Calculated properties

La6RhCo2 (space group P-31m) by DFT (PBEsol) → bulk modulus 24 GPa
NiPtCu12 (space group No. 2) by EAM (force field) → bulk modulus 124 GPa
PbN3Br (space group No. 11) by r2SCAN meta-GGA → bulk modulus 42 GPa
MgBiO3 (space group No. 148) by DFT (PBEsol) → bulk modulus 124 GPa
Cd2Ge2PSb3 (space group No. 5) by PET-OMAD-S (machine-learned potential) → bulk modulus 51 GPa
Nb2Mn3Al (space group No. 194) by DFT (PBEsol) → bulk modulus 220 GPa
Sr4Cu4Sc3AlN4 (space group No. 107) by SevenNet-0 (machine-learned potential) → bulk modulus 62 GPa
Ti2Nb2NiCu3 (space group No. 25) by SevenNet-0 (machine-learned potential) → bulk modulus 174 GPa
AuAlS2 (space group Ibam) by vdW-DF2 → bulk modulus 25 GPa
CaRhPtGa2 (space group P4/nmm) by MACE-MPA-0 (machine-learned potential) → bulk modulus 85 GPa
HfZr2AuN (space group No. 123) by DFT (PBEsol) → bulk modulus 178 GPa
LaYPdCu (space group F-43m) by PET-OMat-S (machine-learned potential) → bulk modulus 70 GPa
Nb2WSi2 (space group No. 127) by r2SCAN meta-GGA → bulk modulus 226 GPa
Ti2Cu3Si (space group No. 194) by PET-OMat-S (machine-learned potential) → bulk modulus 137 GPa
ordered Ta2.5Nb0.5In (space group No. 139) by DFT (PBEsol) → bulk modulus 167 GPa
AuInTe2 (space group No. 4) by DFT (PBEsol) → bulk modulus 41 GPa
MgV4GaC2 (space group No. 187) by PET-OMAD-S (machine-learned potential) → bulk modulus 138 GPa
Sc2ZrIn (space group No. 139) by DFT (PBEsol) → bulk modulus 78 GPa
ZnO by DFT (PBEsol) → bulk modulus 145 GPa [expt.: bulk modulus 143.58 GPa (wurtzite, single crystal, 293 K, adiabatic, Hill average, ultrasonic pulse)]
SrMgAg (space group Pnma) by PET-MAD-S 1.6 (machine-learned potential) → bulk modulus 35 GPa
NaLiTe (space group No. 129) by PET-OMAD-S (machine-learned potential) → bulk modulus 24 GPa
PbSnSSe (space group No. 8) by PET-OMat-S (machine-learned potential) → bulk modulus 20 GPa
Zr3Mn2Zn (space group No. 123) by DFT (PBEsol) → bulk modulus 141 GPa
V5GaGe2 (space group No. 140) by DFT (PBEsol) → bulk modulus 187 GPa
WNi3 (space group Pm-3n) by DFT (PBEsol) → bulk modulus 270 GPa
ordered Pt2Al0.5Ga0.5 (space group No. 26) by SevenNet-l3i5 (machine-learned potential) → bulk modulus 195 GPa
Zr2NiZn3 (space group No. 194) by PET-OMat-S (machine-learned potential) → bulk modulus 112 GPa
LaCo2Ga5 (space group No. 71) by DFT (PBEsol) → bulk modulus 101 GPa
AgIn5 (space group Cmmm) by MACE-MPA-0 (machine-learned potential) → bulk modulus 38 GPa
Ir21AlCd2 (space group Immm) by PET-MAD-S 1.6 (machine-learned potential) → bulk modulus 259 GPa
Pt2Co5Cu (space group No. 65) by EAM (force field) → bulk modulus 189 GPa
Nb2GeO6 (space group No. 9) by DFT (PBEsol) → bulk modulus 103 GPa